The etch step (*Ge)(*Si)SiCl2 + HCl(g) → (*Ge)SiCl3 + *SiH (HCl breaking the Si-Si back bond; once the site has reacted with 1 HCl) on (100)-oriented Si0.5Ge0.5 with a 2×1 surface whose dimer atoms each carry one Cl (1.22 nm² supercell) was studied in r2SCAN+rVV10 (remark: includes the strain of a crowded layer; one random arrangement of the alloy; other bonds change too), where its zero-point contribution to the activation barrier measured from the adsorbed reactant equals -0.07 eV, its change in zero-point energy from the separated reactants to the transition state equals -0.05 eV and its vibrational zero-point correction to the product energy with respect to the infinitely separated reactants equals 0.07 eV.
Within transition-state theory with Eckart tunneling on ωB97M-V//ωB97X-D3(BJ), Ru(cymene)(chd) + CH3 → Ru(cyclo[C(CH(CH2)(CH3))CHCHC(CH3)CHCH])(chd) + CH4 in the gas phase (chd: 1,3-cyclohexadiene, cymene: p-cymene) (remark: not checked against measurements) is found to have a log10 of the high-pressure-limit rate constant (cm³ molecule⁻¹ s⁻¹) at 100 °C of -19.9, a log10 of the high-pressure-limit rate constant (cm³ molecule⁻¹ s⁻¹) at 200 °C of -18.7, a log10 of the high-pressure-limit rate constant (cm³ molecule⁻¹ s⁻¹) at 300 °C of -17.8 and a log10 of the high-pressure-limit rate constant (cm³ molecule⁻¹ s⁻¹) at 400 °C of -17.1.